DFT results

With DFT-r2SCAN, we obtain for Mo substituting for Si at the coincidence interface of tetragonal MoSi2(110) with Ti(0001) (one antisite atom per 0.71 nm², matched at 4:9 surface cells, rotated by 0.1°, Ti strained by 2.8% and 2.5%) (remark: not checked against measurements; an idealized interface, with no sites tried inside the Ti; a lower, rearranged form isn't counted; the conductor would break within itself first) a free-surface segregation energy from a substitutional site in bulk MoSi2 (negative if bound) (antisite atom on the Ti fracture surface) of -0.58 eV. With DFT-r2SCAN, we obtain for Cl substituting for Si at the tetragonal MoSi₂(110)/Ta-terminated WC-type TaN(0001) coincidence interface (solute coverage 1 atom per 0.71 nm², 4:9 coincidence cell, 0.1° rotation, TaN strained 2.8% and 2.5%) (remark: not checked against measurements; an idealized interface, with no sites tried inside the TaN; the host has moments that may be an artifact; the conductor would break within itself first) a free-surface segregation energy E_seg^FS (solute on the TaN fracture surface, referenced to a substitutional site in bulk MoSi₂, negative if bound) of -6.62 eV.